DFT results

formula, symmetry, system, method, remark, result
Al2GaN4Sc, "P3m1, No. 156", external pressure of 1.5 GPa, DFT-r2SCAN, -, lowest optical phonon at the zone centre (negative if imaginary) 113.9 cm⁻¹; mean lattice thermal conductivity at 300 K 74.97 W/(m K); lattice thermal conductivity across the c axis at 300 K 95.75 W/(m K); lattice thermal conductivity along the c axis at 300 K 33.40 W/(m K); mean lattice thermal conductivity at 300 K with a single isotope of each element 76.74 W/(m K)
InO2Y, "P63/mmc, No. 194", -, DFT-r2SCAN, -, lowest optical phonon at the zone centre (negative if imaginary) 48.01 cm⁻¹
AlHSe, "P1, No. 1", -, r²SCAN+D3(BJ), -, lowest optical phonon at the zone centre (negative if imaginary) 29.99 cm⁻¹
Au2GeSe4Zn, "I-42m, No. 121", -, DFT-PBEsol, -, lowest optical phonon at the zone centre (negative if imaginary) -26.18 cm⁻¹
N2Zr3, "R-3m, No. 166", uniaxial [1-100] strain of +1.2%, DFT-r2SCAN, -, lowest optical phonon at the zone centre (negative if imaginary) 98.54 cm⁻¹
GaInTe2, "Pmn21, No. 31", -, DFT-PBEsol, -, lowest optical phonon at the zone centre (negative if imaginary) 36.43 cm⁻¹
GeNi2SiY2, "P-6m2, No. 187", -, DFT (LDA), -, lowest optical phonon at the zone centre (negative if imaginary) 69.46 cm⁻¹
Au2MoTi5, "P-4m2, No. 115", -, PET-OMat-S (machine-learned potential), -, lowest optical phonon at the zone centre (negative if imaginary) 91.29 cm⁻¹
Sc2In2AlN5, R3m, on the lattice of Sc2Ga2AlN5, DFT-r2SCAN, -, lowest optical phonon at the zone centre (negative if imaginary) 111.0 cm⁻¹; mean electronic relative permittivity 7.162; long-wavelength refractive index (mean over directions) 2.676; birefringence (extraordinary less ordinary index) -0.060
MgSnP2O8, C2/m, -0.5% biaxial strain in the (100) plane, DFT-PBEsol, -, lowest optical phonon at the zone centre (negative if imaginary) 147.2 cm⁻¹; mean electronic relative permittivity 3.108; long-wavelength refractive index (mean over directions) 1.763
Au8MnSc2Ti, "I4/mmm, No. 139", -, DFT-r2SCAN, -, lowest optical phonon at the zone centre (negative if imaginary) 47.35 cm⁻¹
O6SnTi2, "Ima2, No. 46", -, rigid-ion Morse (force field), -, lowest optical phonon at the zone centre (negative if imaginary) 19.32 cm⁻¹
Ag3SO4F, P-43m, "-3% uniaxial strain along [110], other dimensions held", SevenNet-l3i5 (machine-learned potential), -, lowest optical phonon at the zone centre (negative if imaginary) 29.56 cm⁻¹
CsI3Rb2, "P-3m1, No. 164", -, DFT-r2SCAN, -, lowest optical phonon at the zone centre (negative if imaginary) 36.29 cm⁻¹
Cd2S3Zn, "P3m1, No. 156", -, Stillinger-Weber (force field), -, lowest optical phonon at the zone centre (negative if imaginary) 78.68 cm⁻¹
Al5InP6, "R3, No. 146", lattice fixed to that of InGa5P6, DFT-HSE06, -, lowest optical phonon at the zone centre (negative if imaginary) 88.86 cm⁻¹
AsLaPt, "P-6m2, No. 187", -, vdW-DF2, -, lowest optical phonon at the zone centre (negative if imaginary) -42.24 cm⁻¹
TiO, P-6m2, -, HISS+SOC, -, lowest optical phonon at the zone centre (negative if imaginary) 478.8 cm⁻¹
Cu2GaInS4, "I-4, No. 82", uniaxial [110] strain of -0.75%, DFT-PBEsol, -, lowest optical phonon at the zone centre (negative if imaginary) 75.82 cm⁻¹
In4Ni, "Pm-3m, No. 221", -, DFT-PBEsol, -, lowest optical phonon at the zone centre (negative if imaginary) 33.94 cm⁻¹
BaO7Te2Zn, "Ama2, No. 40", external pressure of 7.5 GPa, DFT-PBEsol, -, lowest optical phonon at the zone centre (negative if imaginary) 64.42 cm⁻¹; mean electronic relative permittivity 4.639; long-wavelength refractive index (mean over directions) 2.154
Ga2InSeTe2, "Cm, No. 8", ε_biax = -3% in the (001) plane, rVV10, -, lowest optical phonon at the zone centre (negative if imaginary) 32.48 cm⁻¹
Cr2O, "P-3m1, No. 164", lattice fixed to that of V2O, SevenNet-l3i5 (machine-learned potential), doubtful: it relaxed to a cell whose proportions differ from the given one's by over 8%, lowest optical phonon at the zone centre (negative if imaginary) -159.3 cm⁻¹
beta-cobalt pyroarsenate, "C2/m, No. 12", external pressure of 5 GPa, DFT-r2SCAN, -, lowest optical phonon at the zone centre (negative if imaginary) -283.2 cm⁻¹